Simulation summary

According to r2SCAN+U, monoclinic MgNiSi2O6 (#15) has a computed smallest direct gap of 4.66 eV.
According to r2SCAN+rVV10, monoclinic KCeSiS4 (#4) (at 600 K) has an a-axis lattice thermal conductivity of a single 100 nm grain of 0.53 W/(m·K), a κL along b in a single 100 nm grain of 0.60 W/(m·K) and a κL ∥ c (within one 100 nm grain) of 0.37 W/(m·K).